tetragonal Pb2HfSnO6 (P4mm) (ordering with P4mm symmetry, 67% of pairs unlike) was studied in PBEsol, where its calculated band gap equals 2.39 eV.

cubic Ti3Sb (-1.6% [001] uniaxial strain) was studied in SevenNet-0 (machine-learned potential), where its energy relative to the unstrained cell equals 1.648 meV/atom and its uniaxial stress, positive in tension equals -1.828 GPa.

Zn2SeTe (Pm) (Pm order with 56% unlike pairs) was studied in PBE (remark: doubtful: it includes the strain energy of another functional's geometry), where its formation energy equals -0.56 eV/atom.

Within PET-OMat-S (machine-learned potential), trigonal ordered W0.25Mo0.75N (P3m1) (ordering with P3m1 symmetry, 12% of pairs unlike) is found to have a bulk modulus of 358 GPa.

Within PET-OMat-S (machine-learned potential), orthorhombic GeSb2SeTe3 (Imm2) is found to have a lowest optical phonon at the zone centre (negative if imaginary) of -99.82 cm⁻¹.

trigonal SnPtTe4 (P-3m1) was studied in LDA, where its density of states within about 0.2 eV of the Fermi level equals 0.534 states/eV per atom.

monoclinic Mg2Cd3Sn3O8 (C2) was studied in PBEsol, where its electron effective mass equals 1.07 m_e.

Within PBEsol, Ti2PdZn (P4/mmm) (+2% biaxial strain in the (001) plane) is found to have a volume of 15.2 Å³/atom.

10H-silicon carbide (P3m1) (biaxially strained by +1.2% in the (0001) plane) was studied in PBEsol, where its lowest optical phonon at the zone centre (negative if imaginary) equals 89.66 cm⁻¹ and its mean electronic relative permittivity equals 7.244. As measured, unstrained SiC (phase not stated) has an electronic permittivity of 6.7 (approximate).

rhombohedral Ga5AlP3Sb3 (R3) was studied in PBE, where its volume equals 25.8 Å³/atom.

Within RPBE, GaBAsSb (Pmm2) (remark: doubtful) is found to have a density of states within about 0.2 eV of the Fermi level of 0.049 states/eV per atom.

Within rSCAN, rhombohedral ordered Ge1.5Si1.5N4 (R-3m) is found to have an electron effective mass of 0.36 m_e.